Calculated properties

| formula | functional | log10 hole capture coefficient [cm³/s] |
|---|---|---|
| Al12Ga24N36 doped with mercury | HSE06 multiphonon capture (equal parabolas, linear coupling) plus radiative capture | -11.2 |